With PBEsol+DMFT, we obtain for MnPt3Sb8 in R-3 (remark: not the ground state) a largest lasting magnetic moment of any d shell in the paramagnetic regime of 2.896 Bohr magnetons and a maximum short-time (τ = 0) d-shell moment of 3.141 Bohr magnetons.

Calculations on the (001) surface of CoRuP2 in P21/m (11.5 Å film) with PBEsol+DMFT yield a largest lasting magnetic moment of any d shell in the paramagnetic regime of 0.122 Bohr magnetons, a maximum short-time (τ = 0) d-shell moment of 1.462 Bohr magnetons and a ratio of the quasiparticle effective mass to the band mass of 1.181.

With PBEsol+DMFT, we obtain for V₂AlN (vanadium aluminum nitride) in R-3m, rhombohedral a largest lasting magnetic moment of any d shell in the paramagnetic regime of 0.376 Bohr magnetons and a maximum short-time (τ = 0) d-shell moment of 1.852 Bohr magnetons.

With PBEsol+DMFT, we obtain for intermetallic NbIr₃Al₂ in P4/mmm, tetragonal a largest lasting magnetic moment of any d shell in the paramagnetic regime of 0.104 Bohr magnetons, a maximum short-time (τ = 0) d-shell moment of 1.710 Bohr magnetons and a ratio of the quasiparticle effective mass to the band mass of 1.053.